r2SCAN meta-GGA run on Ba2TbNbO6 (I4/m), (100) surface, 11.9 Å film finished: computed band gap = 1.06 eV
r2SCAN meta-GGA run on GaNbZr (P4/nmm) finished: lattice constant a = 3.860 Å, lattice constant c = 7.620 Å